An ordered monolayer of the sulfonic acid C4H10O3S (R-SO3H → RSO3* + H*, R = butyl, H* on a surface anion) on bare GaN(10-10) (2.43 molecules per nm², 2 per cell) was studied in rev-vdW-DF2 (remark: this kind of calculation missed its lab check; such changes were mostly too negative), where its ΔWF upon coating (vacuum-level offset, band bending not included) equals -0.27 eV. A rhodium-on-magnesium substitution (Rh(Mg)) in rocksalt MgO (global-minimum configuration found for each charge state) was studied in r2SCAN meta-GGA (remark: the supercell may bias an open shell's anisotropy; not checked against measurements), where its triply degenerate eigenvalue of the elastic dipole tensor (q = -1, E_F = E_v, > 0 for dilatation of the crystal) equals 9.4 eV. the ligand-exchange reaction (cod)Pt(CH3)2 + GeH4 → (cod)PtH(CH3) + GeH3CH3 in the gas phase (cod: 1,5-cyclooctadiene) was studied in r²SCAN-D4//ωB97X-D3(BJ) (remark: not checked against measurements), where its enthalpy of the singlet transition state for step 2 of 2 relative to the separated reactants at 298 K equals 115.8 kJ/mol. Within r²SCAN ΔSCF on HSE06 geometries, an O atom (bonded to 1 Si at 1.61 Å and 1 Zr at 1.94 Å with an angle of 136°; 2.8 Å from the defect's centre; 0.4 Å into the amorphous SiO2 from the interface) at an O vacancy (charge 0; 0.3 Å into the amorphous ZrO2 from the interface) in a stack of amorphous ZrO2 film on amorphous SiO2 (remark: atoms' shifts narrowly missed their lab check; one small model of the interface) is found to have an O 1s BE shift vs. the same atom without the defect of -0.15 eV. The reaction O-H* + O-SiMe(OMe)2* → (O)2SiMe(OMe)* + MeOH (later ligand exchange; following O-H* + SiMe(OMe)3 → O-SiMe(OMe)2* + MeOH; the grafted Si is bonded to one O of the surface) on OH-terminated amorphous SiO2 (4.1 OH nm⁻²) (slab area 1.45 nm² per cell) was studied in transition-state theory on HSE06-D3(BJ)//r²SCAN+rVV10 (remark: r2SCAN+rVV10 missed its lab check on barriers; one patch of a glass that a learned potential made), where its log10 of the first-order rate constant for barrier crossing in 1/s at 100 °C equals -4.4, its log10 of the first-order rate constant for barrier crossing in 1/s at 200 °C equals -1.1, its log10 of the first-order rate constant for barrier crossing in 1/s at 300 °C equals 1.1 and its log10 of the first-order rate constant for barrier crossing in 1/s at 400 °C equals 2.6. Within HSE06-D3(BJ)//r²SCAN+rVV10 with a ωB97M-V cluster correction, the etch step (*Si)2(*SiCl)SiCl + Cl(g) → (*Si)(*SiCl)SiCl2 + *Si• (Cl• breaking the Si-Si back bond; biaxially strained by +2%) on silicon (100)-(2×1) with a single chlorine on each dimer atom (1.23 nm^2 surface supercell) (remark: r2SCAN+rVV10 missed its lab check on barriers; a barrierless path may exist; semilocal DFT tends to lower or remove radicals' barriers; the saddle may be that of another motion; without the halogen atom's spin-orbit coupling) is found to have a transition-state energy relative to the separated reactants of -0.07 eV. Within r2SCAN meta-GGA, a tantalum-on-aluminum substitution (Ta(Al)) in InAl3P4 (P-43m) (ordered alloy) is found to have a nearest-neighbour Ta–P distance, charge state +1 of 2.44 Å, a magnitude of the Ta displacement from its lattice site for defect charge +1 of 0.01 Å, a nearest-neighbour Ta–P distance, charge state 0 of 2.46 Å and a magnitude of the Ta displacement from its lattice site for defect charge 0 of 0.00 Å. A Ga atom (bonded to 5 O; 3.65 Å from the defect) at an O vacancy holding two H (charge 0; as two H on metals; the missing O was bonded to 1 In, 2 Ga and 1 Zn; nearest metals Ga at 2.0 Å, Ga at 2.2 Å, In at 2.3 Å, Zn at 2.8 Å and Ga at 3.4 Å) in amorphous mixed oxide of indium, gallium and zinc in the atomic proportions 2:3:1 was studied in r2SCAN meta-GGA (remark: such values missed their lab check; a learned potential made the glass), where its ⁷¹Ga quadrupolar coupling constant C_Q equals 9.9 MHz and its EFG asymmetry parameter η equals 0.51. A strontium–nitrogen defect pair (Sr(Hf)–N(O)) in HfZrO4 (Pc) (polar orthorhombic phase, Hf and Zr in alternate (001) planes, charge -1, on the O site with 2 Hf at 2.12 to 2.24 Å and 2 Zr at 2.15 to 2.26 Å, atom: N with 1 O at 1.53 Å, 1 Hf at 2.12 Å, 2 Zr at 2.12 to 2.37 Å and 1 Sr at 2.53 Å, part of the defect) was studied in PBEsol ΔSCF on r²SCAN geometries (remark: such values missed their lab check), where its N 1s binding energy minus that of nitrogen substituting for oxygen in charge state -1 equals 2.66 eV. An O atom (bonded to 3 Ga at 1.84 to 2.08 Å) (the lower in coupling of 2 such) in amorphous ternary oxide containing indium and gallium in a mole ratio of 1 to 5 (undefected host, quenched structure no. 8) was studied in r2SCAN meta-GGA (remark: such values missed their lab check; a learned potential made the glass), where its C_Q (e²qQ/h) of ¹⁷O equals 4.65 MHz and its EFG asymmetry parameter η equals 0.37. the reactant complex of the gas-phase abstraction ScCp2Cl + SiH3 → ScCp2 + SiH3Cl (in the doublet electronic state) was studied in ωB97X-D3(BJ), where its distance between the Sc and Cl atoms whose bond is broken in the reaction equals 2.46 Å, its Sc-Cl Mayer bond order (bond broken by the reaction) equals 0.73, its Si-Cl internuclear distance for the bond formed in going from reactants to products equals 2.62 Å and its silicon-chlorine bond order from Mayer analysis for the bond that the reaction forms equals 0.35. Within r2SCAN meta-GGA, Ga at the symmetric Σ7 [-111] tilt grain boundary on the (321) plane in bcc Mo (0.93 nm² per solute atom) (remark: not checked against measurements) is found to have a solute energy at the most stable free-surface site on either side of the fracture, relative to substitutional solution in bulk Mo (negative = segregates) of -1.57 eV. Within HSE06 ΔSCF on r²SCAN+rVV10 geometries, a Si atom (bonded to 2 C and 2 Cl, and to O of the surface) of intact adsorbed SiMe2Cl2 on OH-terminated amorphous HfO2 (6.7 OH nm⁻²) (at a coverage of 0.84/nm²) (remark: not checked against measurements; one small patch, and a learned potential made the glass; at best metastable, as a reacted form is lower; a bond of the surface opens) is found to have a core-level Si 2p3/2 binding-energy shift (relative to Si bonded to 2 C and 2 Cl in gaseous SiMe2Cl2) of -1.64 eV. Within HSE06 hybrid DFT, a vacancy–gallium defect pair (V(O)–Ga(Ti)) in rutile TiO2 (P42/mnm) (spin-1/2 center with charge +2 and roughly C1 symmetry) is found to have a net spin magnetization summed over all Ga sites of -0.01 electrons, a net spin magnetization summed over all O sites of 1.05 electrons and a net spin magnetization summed over all Ti sites of -0.04 electrons. Within ωB97M-V//r²SCAN+rVV10, the reaction Zr(NMe3)* + 4 F* → ZrF4(NMe3)(g) at the added Zr atom (originally bonded to 6 F) on β-ZrF4(100) with one extra ZrF4 unit (1.54 nm^2 surface supercell) (remark: not checked against measurements) is found to have an energy required for desorption of the etch product of 2.37 eV. penetration of atomic hydrogen into the aluminum-terminated (100) surface of NiAl (H adlayer of 10.6 atoms nm⁻² (7 per cell), least tightly bound atom moving from its most stable site on the surface into the most stable site in the top 2.15 Å, others staying on the surface, no tunneling) was studied in rev-vdW-DF2 + harmonic transition-state theory (remark: not checked against measurements), where its rate constant at 200 °C expressed as log₁₀(k/s⁻¹) equals 5.1, its rate constant at 300 °C expressed as log₁₀(k/s⁻¹) equals 6.4 and its rate constant at 400 °C expressed as log₁₀(k/s⁻¹) equals 7.3. the aqueous cleavage of the Si-C bond of Si(OH)3-C6H5 (a cluster model of a low-k film, as made or after a plasma) by water (3 further explicit waters, in pure water, direct path with no adduct) was studied in PBE0-D3(BJ)/SMD//B3LYP-D4 (remark: this method missed its lab check; the change with temperature is unreliable), where its base-10 logarithm of the per-bond Eyring rate (s⁻¹) in neat water at 80 °C equals -12.3 and its base-10 logarithm of the per-bond Eyring rate (s⁻¹) in neat water at 160 °C equals -9.4. Within transition-state theory with Eckart tunneling on CCSD(T)//ωB97X-D3(BJ), the gas-phase proton-transfer reaction Si(CH3)4 + CH3CH2OH → Si(CH3)3(OCH2CH3) + CH4 (remark: the same calculation in ωB97M-V missed its lab check on rates) is found to have a log₁₀ of the rate coefficient in cm³ molecule⁻¹ s⁻¹ at 100 °C in the high-pressure limit of -40.7, a log₁₀ of the rate coefficient in cm³ molecule⁻¹ s⁻¹ at 200 °C in the high-pressure limit of -35.2, a log₁₀ of the rate coefficient in cm³ molecule⁻¹ s⁻¹ at 300 °C in the high-pressure limit of -31.5 and a log₁₀ of the rate coefficient in cm³ molecule⁻¹ s⁻¹ at 400 °C in the high-pressure limit of -28.9. Within LAK with a full core hole on r²SCAN geometries, an O atom (neighbours In at 2.04 Å (which has 6 O), In at 2.09 Å (6 O), In at 2.09 Å (5 O)) in amorphous ternary oxide containing indium and zinc in a mole ratio of 5 to 1 (quenched sample no. 5, free of defects, convolved with a 1 eV broadening function, energies calibrated on the observed peak of ZnO) (remark: not checked against measurements; a learned potential made the glass) is found to have an O K-edge XAS peak cross-section (1st of 4 peaks) of 0.87 Mb, an oxygen K-edge photoabsorption cross section at peak 2 of 4 of 0.70 Mb, an O K-edge absorption cross section at the 3rd of 4 peaks of 0.68 Mb and an absolute height of the 4th of 4 oxygen K-edge XAS peaks of 0.50 Mb. interstitial H near the HfO2/Si(001) interface (0.1 Å into the amorphous HfO2 from interface 2, the lower (001) face of Si against HfO2, bonded to 1 O at charge +1, bonded to 1 H at charge -1) was studied in HISS (remark: one site in one model; a metastable level in HSE06; its rebonding leaves an atom further out short of a bond; the defect moves or rebonds away from this site; its depth differs with its charge; the same calculation in HSE06 missed its lab check), where its E_t − E_v (0/-1), Si equals 0.81 eV. Within rev-vdW-DF2, substitutional Rh at a top-layer Ni site of the Ni-terminated δ-Ni2Si(100) surface (indices refer to a cell with b < a < c) (remark: this method missed its lab check on pure metals; run without spin, though it may be magnetic) is found to have an energy change on moving the impurity to this site from an equivalent site 4.4 Å below the surface of 0.17 eV. A Zn atom (bonded to 4 O; 3.02 Å from the defect) at an O vacancy (charge +2; the missing O was bonded to 3 In; nearest metals In at 2.1 Å, In at 2.5 Å, In at 2.8 Å, Zn at 3.0 Å and Zn at 3.3 Å) in amorphous ternary oxide containing indium and zinc in a mole ratio of 2 to 1 was studied in r2SCAN meta-GGA (remark: not checked against measurements; a learned potential made the glass; includes a lasting rearrangement of the glass; without the cell's charged background, about 0.2 eV higher per unit of positive charge; with the core hole its sign may differ), where its initial-state Zn 1s core-level shift (CLS) from the mean Zn binding energy in the defect-free film equals 0.33 eV and its initial-state zinc 1s core-electron binding energy minus that of the same atom without the defect equals 0.23 eV. bulk GaP (F-43m) in which 1.56% of the phosphorus sites are occupied by selenium (impurity density 3.9×10²⁰ cm⁻³) (regularly spaced neutral dopants, constrained to the pristine r2SCAN cell, no SO coupling) was studied in LAK on r²SCAN geometries (remark: not checked against measurements; the sampled k-points may miss some valleys), where its Fermi energy measured from the bottom of the conduction band in the dopant-free host with as many added electrons and a uniform neutralizing background equals 0.138 eV. An aluminum-on-carbon substitution (Al(C)) in 4H-SiC (P63mc) (4H, Al_C(h), off-center and interstitial-plus-vacancy-like, charge +4, 1 unpaired electron, [Al_C] = 1e20 cm⁻³, free-carrier scattering not included, direction-averaged value) was studied in HSE06 (partly with r²SCAN force constants) + T-matrix and Boltzmann transport (remark: the same calculation in r2SCAN missed its lab check on dopants that give free carriers; the defect's scattering is probably a little low; leaves out scattering by the defect's spin or reorientation; rough, as its electronic state depends on the k-points), where its κ_L (300 K, defect IFC perturbation only) equals 126 W m⁻¹ K⁻¹.